Simulation summary

Q: What does DFT-r2SCAN give for CsCl-type NdCd?
A: The Nd-d projected DOS at E_F is 1.41 per eV per Nd atom.